{"compound": "Sc3Co", "space_group": "Pnma", "method": "r2SCAN", "Fermi-level DOS projected onto Sc 3d orbitals (per eV per Sc atom)": 0.91, "Fermi-level DOS projected onto Co 3d orbitals (per eV per Co atom)": 0.44}
{"compound": "Ti3Au4In", "space_group": "P4/mmm", "method": "r2SCAN", "Fermi-level DOS projected onto Ti 3d orbitals (per eV per Ti atom)": 1.19, "Fermi-level DOS projected onto Au 5d orbitals (per eV per Au atom)": 0.12, "Fermi-level DOS projected onto In 5s orbitals (per eV per In atom)": 0.036, "Fermi-level DOS projected onto In 5p orbitals (per eV per In atom)": 0.31}
{"compound": "Sc3ZnIn2", "space_group": "P4/mmm", "method": "r2SCAN", "Fermi-level DOS projected onto Sc 3d orbitals (per eV per Sc atom)": 0.75, "Fermi-level DOS projected onto Zn 3d orbitals (per eV per Zn atom)": 0.010, "Fermi-level DOS projected onto In 5s orbitals (per eV per In atom)": 0.020, "Fermi-level DOS projected onto In 5p orbitals (per eV per In atom)": 0.14}
{"compound": "Mn13Si2", "space_group": "P-1", "method": "r2SCAN", "Fermi-level DOS projected onto Mn 3d orbitals (per eV per Mn atom)": 0.60, "Fermi-level DOS projected onto Si 3p orbitals (per eV per Si atom)": 0.16}
{"compound": "SrCaNiSi", "space_group": "R3m", "method": "r2SCAN+rVV10", "Fermi-level DOS projected onto Sr 4d orbitals (per eV per Sr atom)": 0.62, "Fermi-level DOS projected onto Ca 3d orbitals (per eV per Ca atom)": 0.39, "Fermi-level DOS projected onto Ni 3d orbitals (per eV per Ni atom)": 0.67, "Fermi-level DOS projected onto Si 3p orbitals (per eV per Si atom)": 0.81}
{"compound": "Ba2Au4In3Ge", "space_group": "P-4m2", "method": "r2SCAN", "Fermi-level DOS projected onto Ba 5d orbitals (per eV per Ba atom)": 0.70, "Fermi-level DOS projected onto Au 5d orbitals (per eV per Au atom)": 0.11, "Fermi-level DOS projected onto In 5s orbitals (per eV per In atom)": 0.075, "Fermi-level DOS projected onto In 5p orbitals (per eV per In atom)": 0.80, "Fermi-level DOS projected onto Ge 4s orbitals (per eV per Ge atom)": 0.053, "Fermi-level DOS projected onto Ge 4p orbitals (per eV per Ge atom)": 0.48}
{"compound": "BaMg6Zn3", "space_group": "P21/m", "method": "r2SCAN", "Fermi-level DOS projected onto Ba 5d orbitals (per eV per Ba atom)": 1.14, "Fermi-level DOS projected onto Zn 3d orbitals (per eV per Zn atom)": 0.005}
{"compound": "Y7RuBr12", "space_group": "R-3", "method": "r2SCAN+rVV10", "Fermi-level DOS projected onto Y 4d orbitals (per eV per Y atom)": 0.53, "Fermi-level DOS projected onto Ru 4d orbitals (per eV per Ru atom)": 0.075, "Fermi-level DOS projected onto Br 4p orbitals (per eV per Br atom)": 0.024}
{"compound": "L12-ordered Mn3Ir", "method": "r2SCAN", "Fermi-level DOS projected onto Mn 3d orbitals (per eV per Mn atom)": 0.32, "Fermi-level DOS projected onto Ir 5d orbitals (per eV per Ir atom)": 0.23}
{"compound": "FePdAl2", "space_group": "P4/mmm", "method": "r2SCAN", "Fermi-level DOS projected onto Fe 3d orbitals (per eV per Fe atom)": 0.45, "Fermi-level DOS projected onto Pd 4d orbitals (per eV per Pd atom)": 0.16, "Fermi-level DOS projected onto Al 3p orbitals (per eV per Al atom)": 0.12}
{"compound": "Ba8IrAu2", "space_group": "C2/m", "method": "r2SCAN", "Fermi-level DOS projected onto Ba 5d orbitals (per eV per Ba atom)": 0.63, "Fermi-level DOS projected onto Ir 5d orbitals (per eV per Ir atom)": 0.12, "Fermi-level DOS projected onto Au 5d orbitals (per eV per Au atom)": 0.020}
{"compound": "IrPt4", "space_group": "R-3m", "method": "r2SCAN", "Fermi-level DOS projected onto Ir 5d orbitals (per eV per Ir atom)": 1.69, "Fermi-level DOS projected onto Pt 5d orbitals (per eV per Pt atom)": 1.47}
{"compound": "NbVAl", "space_group": "Imma", "method": "r2SCAN", "Fermi-level DOS projected onto Nb 4d orbitals (per eV per Nb atom)": 1.00, "Fermi-level DOS projected onto V 3d orbitals (per eV per V atom)": 0.81, "Fermi-level DOS projected onto Al 3p orbitals (per eV per Al atom)": 0.15}
{"compound": "SrAgMnTe3", "space_group": "P21/m", "method": "r2SCAN+rVV10", "Fermi-level DOS projected onto Ag 4d orbitals (per eV per Ag atom)": 0.075, "Fermi-level DOS projected onto Sr 4d orbitals (per eV per Sr atom)": 0.19, "Fermi-level DOS projected onto Mn 3d orbitals (per eV per Mn atom)": 0.32, "Fermi-level DOS projected onto Te 5s orbitals (per eV per Te atom)": 0.017, "Fermi-level DOS projected onto Te 5p orbitals (per eV per Te atom)": 0.69}
{"compound": "MgFe3P2", "space_group": "C2/m", "method": "r2SCAN", "Fermi-level DOS projected onto Fe 3d orbitals (per eV per Fe atom)": 0.54, "Fermi-level DOS projected onto P 3p orbitals (per eV per P atom)": 0.12}
{"compound": "Hf5MnZn4", "space_group": "P4/mmm", "method": "r2SCAN", "Fermi-level DOS projected onto Hf 5d orbitals (per eV per Hf atom)": 0.46, "Fermi-level DOS projected onto Mn 3d orbitals (per eV per Mn atom)": 0.28, "Fermi-level DOS projected onto Zn 3d orbitals (per eV per Zn atom)": 0.009}